compound; system; theory; remark; result
(0001) face of alpha-quartz SiO2 bearing 9.7 geminal silanols per square nanometer; etch step (*O)2SiF2 + HF(g) + MeOH(g) → (*O)SiF3 + *OH + CH3OH(g) (HF breaking the Si-O back bond, with MeOH as the proton's relay), 1.44 nm² cell; transition-state theory on r2SCAN+rVV10; "this method missed its lab check on barriers; a higher saddle may lie on the way; a lower path may exist"; "log10 of the rate constant of crossing the barrier in s⁻¹ (from the adsorbed state, 25 °C) -15.0; log10 of the rate constant of crossing the barrier in s⁻¹ (from the adsorbed state, 250 °C) -3.7; log10 of the rate constant of crossing the barrier in s⁻¹ (from the adsorbed state, 600 °C) 2.3"
β-Si3N4(0001) with NH2 at 6.0 × 10¹⁴ cm⁻² and NH at 6.0 × 10¹⁴ cm⁻²; reaction N-H* + TiCp(NMe2)3 → N-Ti(C5H5)(NMe2)2* + HNMe2 (first ligand exchange), 1.50 nm² cell; transition-state theory on HSE06-D3(BJ)//r2SCAN+rVV10; r2SCAN+rVV10 missed its lab check on barriers; "log10 of the rate constant of crossing the barrier in s⁻¹ (from the adsorbed state, 100 °C) -8.3; log10 of the rate constant of crossing the barrier in s⁻¹ (from the adsorbed state, 200 °C) -4.1; log10 of the rate constant of crossing the barrier in s⁻¹ (from the adsorbed state, 300 °C) -1.3; log10 of the rate constant of crossing the barrier in s⁻¹ (from the adsorbed state, 400 °C) 0.7"
otherwise clean germanium (001)-(2×1) surface; "reaction AlCl2* → AlCl* + Cl* (decomposition of an adsorbed fragment; the group's Cl moves to a surface Ge atom that is bonded to its site, and its Al atom bonds to a surface Ge atom that is two bonds from its site) at neighbouring atoms of two dimers in one row (Ge-AlCl2 and Ge-Cl), 2.56 nm² cell"; transition-state theory on HSE06-D3(BJ)//r2SCAN+rVV10; "r2SCAN+rVV10 missed its lab check on barriers; a higher saddle may lie on the way; a state with two lone dangling bonds may have a lower, spin-polarized form; the surface rearranged as it relaxed"; "log10 of the rate constant of crossing the barrier in s⁻¹ (300 °C) 1.4; log10 of the rate constant of crossing the barrier in s⁻¹ (400 °C) 3.1; log10 of the rate constant of crossing the barrier in s⁻¹ (500 °C) 4.3"